Simulation summary

low quartz (silica), Be interstitial (Be_{i}), in the lowest-energy configuration along its migration path by DFT-HSE06 (remark: not checked against measurements) -> relaxation volume (charge state +2, electron reservoir at the VBM) -3.8 Å^3, Ω_rel for q = +2 with EF at the conduction-band minimum 29.8 Å^3
Si at the (10-13)[1-210] symmetric tilt boundary in hexagonal close-packed Ru, Ru-site substitution, solute areal density 4.5 nm⁻² by r2SCAN + Landauer transport (remark: this method missed its lab check on pure metals' clean boundaries; may not be converged) -> additional specific resistance due to the solute 0.34 fΩ m², areal resistance 0.658 fΩ m², ⟨R⟩, average electron reflection probability 53.7 %, area-normalized Landauer conductance 0.8152 ×10¹⁵ S/m²